DFT results

GGA-PBEsol predicts that TiZrAs2O (C2/m) has a lowest optical-branch frequency at the BZ center (negative for an imaginary mode) of 83.46 cm⁻¹. rev-vdW-DF2 gives Zr4Ti (I4/m) a DOS near EF (about ±0.2 eV) of 1.534 states/eV per atom. PBE0 gives dicalcium stannate (Imma) a calculated min. direct gap of 4.931 eV. Experimentally, Ca2SnO4 (Pbam) has a band gap of 5.05 eV. HSE gives Ni4InSb (C2/m) (remark: without LO-TO splitting) a highest optical phonon frequency at Γ of 224 cm⁻¹.